Calculated properties

r2SCAN predicts that La2Zn5Al3 (Ibam) has a colour parameter L* of 79, an a* of 1, a CIELAB b* of -1 and a metric chroma C*_ab of 1. r2SCAN predicts that Au₃CuMg (#15) has an unscreened plasma frequency of 7.34 eV, a r.m.s. Fermi speed of 11.0 ×10⁵ m/s, a product of resistivity and mean free path of 10.4 ×10⁻¹⁶ Ω m², an ω_p,min of 6.86 eV, a maximum plasma frequency of 7.84 eV and a ρλ along the most favorable axis of 9.24 ×10⁻¹⁶ Ω m². r2SCAN predicts that Ba2InNpO6 (Fm-3m) has a theoretical E_gap of 0.97 eV. r2SCAN+rVV10 predicts that TaCuPS₅ (#2) has a C44 of 8.4 GPa, a C55 of 24.3 GPa, a C66 of 6.9 GPa, a C14 of 1.5 GPa, a C15 of 0.2 GPa and a C16 of 0.1 GPa.